r²SCAN+rVV10 run on ordered Ga0.6Al0.4P0.8Sb0.2 (Imm2, #44), neutral phosphorus antisite on the gallium site (P_Ga) (site 1 of 3), 50-atom cell, from the pure elements finished: formation energy = 2.99 eV